Calculated properties

According to BEEF-vdW, ordered CaPd2Ge1.5Si0.5 (C222, no. 21) has a density of states within about 0.4 eV of the Fermi level of 0.466 states/eV per atom.
According to r2SCAN, Au substituting for Ti in corundum-type Ti2O3 (R-3c) (25% Au) has a density of states within about 0.4 eV of the Fermi level of 0.668 states/eV per atom.
According to PBEsol, Fe12GaSn (P2/m) has a density of states within about 0.4 eV of the Fermi level of 0.876 states/eV per atom, a spin polarisation near the Fermi level of -1.71 %, a largest spin moment on one atom of 2.379 μB and an energy of mixing from Fe6Ga and Fe6Sn in the R-3m structure of 2.858 meV/atom.
At the LDA level, PtAg3 (P-6m2) shows a density of states within about 0.4 eV of the Fermi level of 0.354 states/eV per atom.
According to r2SCAN, the neutral oxygen vacancy in Fe2Ba2OS2F2 (I4/mmm, no. 139) (36-site supercell) has a density of states within about 0.4 eV of the Fermi level of 0.132 states/eV per atom, a spin polarisation near the Fermi level of -99.09 %, a net spin moment of the cell of 30 μB and a largest spin moment on one atom of 3.396 μB.
According to r2SCAN, Ca8Bi5S (I-4) has a density of states within about 0.4 eV of the Fermi level of 0.406 states/eV per atom.
According to r2SCAN, a lanthanum substitutional on scandium (next to 8 Mg and 6 Sc) in Sc4Mg5Ca (P4/mmm, no. 123) (1/16 substitution) has a density of states within about 0.4 eV of the Fermi level of 0.956 states/eV per atom.
According to HSE06, SnWS3Se (Imm2, no. 44) has a density of states within about 0.4 eV of the Fermi level of 0.221 states/eV per atom.
At the HSE06 level, neutral nitrogen on the carbon site in Ti2Hf4CN5 (P3m1, no. 156) (48-site supercell) shows a density of states within about 0.4 eV of the Fermi level of 0.252 states/eV per atom.
At the PBEsol level, the neutral gallium vacancy in Ga2Y4O (I4/mmm, no. 139) (35-site supercell) shows a density of states within about 0.4 eV of the Fermi level of 0.605 states/eV per atom.
At the r2SCAN level, Ag2Ni6RhAl7 (I-42m, no. 121) shows a density of states within about 0.4 eV of the Fermi level of 0.449 states/eV per atom.
According to PBEsol, a neutral H interstitial in MgAu6Ag (P-6m2) (24-atom cell) has a density of states within about 0.4 eV of the Fermi level of 0.301 states/eV per atom.